r2SCAN predicts that intermetallic Y3In2Ga2 [C2/m] has a Ga 4s orbital occupancy per atom of 1.0, a gallium 4s band centre (filled states only, Fermi level at zero) of -6.99 eV, a Ga 4p orbital occupancy per atom of 2.4 and a gallium 4p band centre (filled states only, Fermi level at zero) of -2.74 eV.

r2SCAN gives the barium niobium nitride Ba2NbN3 [C2/c] a Ba 5p orbital occupancy per atom of 5.9, a normalized first moment of the occupied Ba 5p projected density of states about the VBM of -11.94 eV, a Nb 4d orbital occupancy per atom of 3.3, a normalized first moment of the occupied Nb 4d projected density of states about the VBM of -2.51 eV, a N 2p orbital occupancy per atom of 4.4 and a normalized first moment of the occupied N 2p projected density of states about the VBM of -1.44 eV.

r2SCAN predicts that intermetallic Hf2Ni3AgAl2 [P3m1] has a Hf 5d orbital occupancy per atom of 3.1, a hafnium 5d band centre (filled states only, Fermi level at zero) of -2.58 eV, a Ni 3d orbital occupancy per atom of 8.8, a nickel 3d band centre (filled states only, Fermi level at zero) of -2.25 eV, an Ag 4d orbital occupancy per atom of 9.6 and a silver 4d band centre (filled states only, Fermi level at zero) of -5.99 eV.

r2SCAN gives Y4Mg3Al [R-3m] an Y 4d orbital occupancy per atom of 2.4, an yttrium 4d band centre (filled states only, Fermi level at zero) of -1.21 eV, an Al 3p orbital occupancy per atom of 2.7 and an aluminum 3p band centre (filled states only, Fermi level at zero) of -1.69 eV.

r²SCAN+rVV10 predicts that C34H28O2 [P-1] has a C 2p orbital occupancy per atom of 2.8, a normalized first moment of the occupied C 2p projected density of states about the VBM of -4.29 eV, a H 1s orbital occupancy per atom of 0.7, a normalized first moment of the occupied H 1s projected density of states about the VBM of -5.31 eV, an O 2p orbital occupancy per atom of 4.6 and a normalized first moment of the occupied O 2p projected density of states about the VBM of -3.18 eV.

r2SCAN gives intermetallic Ti4NbCo [C2/m] a Ti 3d orbital occupancy per atom of 2.9, a titanium 3d band centre (filled states only, Fermi level at zero) of -1.47 eV, a Nb 4d orbital occupancy per atom of 4.5, a niobium 4d band centre (filled states only, Fermi level at zero) of -1.74 eV, a Co 3d orbital occupancy per atom of 7.8 and a cobalt 3d band centre (filled states only, Fermi level at zero) of -2.46 eV.

r²SCAN+rVV10 predicts that 1T-ZrS2 [P-3m1] has a Zr 4d orbital occupancy per atom of 2.6, a S 3p orbital occupancy per atom of 4.6 and a normalized first moment of the occupied S 3p projected density of states about the VBM of -2.39 eV.

r²SCAN+rVV10 predicts that the rubidium copper gold sulfide Rb2CuAuS2 [C2/m] has a Rb 4p orbital occupancy per atom of 6.0, a normalized first moment of the occupied Rb 4p projected density of states about the VBM of -11.43 eV, a Cu 3d orbital occupancy per atom of 9.7, a normalized first moment of the occupied Cu 3d projected density of states about the VBM of -2.24 eV, an Au 5d orbital occupancy per atom of 9.6 and a normalized first moment of the occupied Au 5d projected density of states about the VBM of -4.23 eV.

r²SCAN+rVV10 predicts that the gallium hafnium chloride Ga2HfCl6 [P-31m] has a Ga 4s orbital occupancy per atom of 2.0, a normalized first moment of the occupied Ga 4s projected density of states about the VBM of -2.68 eV, a Ga 4p orbital occupancy per atom of 0.8, a Hf 5d orbital occupancy per atom of 2.4, a Cl 3p orbital occupancy per atom of 5.4 and a normalized first moment of the occupied Cl 3p projected density of states about the VBM of -2.98 eV.

r2SCAN gives the thorium copper silicide Th2CuSi3 [P-6m2] a Si 3p orbital occupancy per atom of 2.8 and a silicon 3p band centre (filled states only, Fermi level at zero) of -3.48 eV.

r2SCAN predicts that Zr6MnSb2 [P-62m] has a Zr 4d orbital occupancy per atom of 3.2, a zirconium 4d band centre (filled states only, Fermi level at zero) of -1.63 eV, a Mn 3d orbital occupancy per atom of 5.7, a manganese 3d band centre (filled states only, Fermi level at zero) of -2.51 eV, a Sb 5s orbital occupancy per atom of 1.5 and an antimony 5s band centre (filled states only, Fermi level at zero) of -10.21 eV.

r2SCAN gives Ag3ScSb3Se8 [R-3m] an Ag 4d orbital occupancy per atom of 9.8, a silver 4d band centre (filled states only, Fermi level at zero) of -3.97 eV, a Sc 3d orbital occupancy per atom of 1.6, a Sb 5s orbital occupancy per atom of 1.9, an antimony 5s band centre (filled states only, Fermi level at zero) of -8.78 eV and a Sb 5p orbital occupancy per atom of 2.4.

r2SCAN predicts that the lithium copper plutonium selenide Li2Cu2PuSe4 [C2/m] has a Cu 3d orbital occupancy per atom of 9.7, a copper 3d band centre (filled states only, Fermi level at zero) of -2.30 eV, a Pu 6d orbital occupancy per atom of 2.5, a Pu 5f orbital occupancy per atom of 5.2, a plutonium 5f band centre (filled states only, Fermi level at zero) of -1.63 eV and a Se 4p orbital occupancy per atom of 4.7.

r2SCAN predicts that LaRh(BO3)2 [R-3] has a B 2p orbital occupancy per atom of 1.0, a normalized first moment of the occupied B 2p projected density of states about the VBM of -5.85 eV, an O 2p orbital occupancy per atom of 4.9 and a normalized first moment of the occupied O 2p projected density of states about the VBM of -4.28 eV.

r2SCAN gives the nickel rhodium arsenide Ni3RhAs8 [P2/m] an As 4p orbital occupancy per atom of 3.4 and an arsenic 4p band centre (filled states only, Fermi level at zero) of -3.72 eV.

r2SCAN gives Pd5Pt2Ag2 [P-1] a Pd 4d orbital occupancy per atom of 9.3, a palladium 4d band centre (filled states only, Fermi level at zero) of -2.33 eV, a Pt 5d orbital occupancy per atom of 9.0, a platinum 5d band centre (filled states only, Fermi level at zero) of -2.87 eV, an Ag 4d orbital occupancy per atom of 9.8 and a silver 4d band centre (filled states only, Fermi level at zero) of -4.21 eV.

r²SCAN+rVV10 gives C9H19O5P [P-1] an O 2p orbital occupancy per atom of 4.9 and a normalized first moment of the occupied O 2p projected density of states about the VBM of -3.89 eV.

r2SCAN gives Si [Imma] a Si 3p orbital occupancy per atom of 2.8 and a normalized first moment of the occupied Si 3p projected density of states about the VBM of -3.38 eV.

r2SCAN gives Nb12In3Ga [Pmmm] a Ga 4s orbital occupancy per atom of 1.0, a gallium 4s band centre (filled states only, Fermi level at zero) of -7.01 eV, a Ga 4p orbital occupancy per atom of 2.3 and a gallium 4p band centre (filled states only, Fermi level at zero) of -2.68 eV.

r2SCAN gives Th2ZrB6C3 [P6/mmm] a Th 6d orbital occupancy per atom of 2.1, a thorium 6d band centre (filled states only, Fermi level at zero) of -4.47 eV, a Th 5f orbital occupancy per atom of 0.7, a thorium 5f band centre (filled states only, Fermi level at zero) of -2.17 eV, a Zr 4d orbital occupancy per atom of 2.8 and a zirconium 4d band centre (filled states only, Fermi level at zero) of -3.15 eV.

r2SCAN gives intermetallic Ta2NbRuPt2 [Pmma] a Pt 5d orbital occupancy per atom of 8.8 and a platinum 5d band centre (filled states only, Fermi level at zero) of -4.27 eV.

r2SCAN gives the yttrium cobalt germanide Y2CoGe2 [C2/m] a Ge 4p orbital occupancy per atom of 3.1 and a germanium 4p band centre (filled states only, Fermi level at zero) of -2.79 eV.

r2SCAN gives intermetallic V3Ru5 [Pbam] a V 3d orbital occupancy per atom of 3.8, a vanadium 3d band centre (filled states only, Fermi level at zero) of -2.67 eV, a Ru 4d orbital occupancy per atom of 7.3 and a ruthenium 4d band centre (filled states only, Fermi level at zero) of -3.09 eV.

r2SCAN predicts that hexagonal Laves phase ReBe2 has a Re 5d orbital occupancy per atom of 5.8 and a rhenium 5d band centre (filled states only, Fermi level at zero) of -3.75 eV.

r²SCAN+rVV10 gives CmBr2F [R3m] a F 2p orbital occupancy per atom of 5.5 and a normalized first moment of the occupied F 2p projected density of states about the VBM of -4.93 eV.

r²SCAN+rVV10 gives the rubidium samarium silver selenide RbSm2Ag3Se5 [Cmcm] a Rb 4p orbital occupancy per atom of 6.0, a normalized first moment of the occupied Rb 4p projected density of states about the VBM of -10.88 eV, an Ag 4d orbital occupancy per atom of 9.8, a normalized first moment of the occupied Ag 4d projected density of states about the VBM of -3.88 eV, a Sm 5d orbital occupancy per atom of 1.9 and a Se 4p orbital occupancy per atom of 4.8.

r²SCAN+U+rVV10 predicts that Rb2CeCuCl8 [P-1] has a Rb 4p orbital occupancy per atom of 6.0, a normalized first moment of the occupied Rb 4p projected density of states about the VBM of -8.50 eV, a Ce 5d orbital occupancy per atom of 2.0, a Ce 4f orbital occupancy per atom of 1.0, a normalized first moment of the occupied Ce 4f projected density of states about the VBM of -1.16 eV and a Cu 3d orbital occupancy per atom of 9.3.

r2SCAN gives BaMn2As2 [I4/mmm] a Ba 5p orbital occupancy per atom of 6.0, a normalized first moment of the occupied Ba 5p projected density of states about the VBM of -13.95 eV, a Mn 3d orbital occupancy per atom of 5.5, a normalized first moment of the occupied Mn 3d projected density of states about the VBM of -3.08 eV, an As 4s orbital occupancy per atom of 1.7 and a normalized first moment of the occupied As 4s projected density of states about the VBM of -10.81 eV.

r2SCAN predicts that Heusler NdAg2In has an In 5p orbital occupancy per atom of 2.6 and an indium 5p band centre (filled states only, Fermi level at zero) of -2.10 eV.

r2SCAN gives intermetallic Ti2WGa2 [P4/mbm] a Ti 3d orbital occupancy per atom of 2.9, a titanium 3d band centre (filled states only, Fermi level at zero) of -1.41 eV, a W 5d orbital occupancy per atom of 5.0, a tungsten 5d band centre (filled states only, Fermi level at zero) of -1.54 eV, a Ga 4s orbital occupancy per atom of 1.1 and a gallium 4s band centre (filled states only, Fermi level at zero) of -6.89 eV.

r²SCAN+rVV10 predicts that K2CuMgCl5 [Cmc21] has a K 3p orbital occupancy per atom of 6.0, a normalized first moment of the occupied K 3p projected density of states about the VBM of -13.78 eV, a Cu 3d orbital occupancy per atom of 9.8, a normalized first moment of the occupied Cu 3d projected density of states about the VBM of -0.87 eV, a Cl 3p orbital occupancy per atom of 5.7 and a normalized first moment of the occupied Cl 3p projected density of states about the VBM of -4.18 eV.

r2SCAN gives intermetallic In8Ga [I4/mmm] a Ga 4p orbital occupancy per atom of 1.7 and a gallium 4p band centre (filled states only, Fermi level at zero) of -3.47 eV.